Simulation summary

Formula; Symmetry; System; Theory; Remark; Theoretical largest energy gap near the Fermi level [eV]; Theoretical HOMO-LUMO gap [eV]; net spin magnetic moment per cell [Bohr magnetons]; Maximum local spin moment [Bohr magnetons]
nickel germanate; Fd-3m, #227; Au dopant on a Ge site, 1 out of 4; r²SCANh; doubtful; 1.367; 0.000; 13; 1.636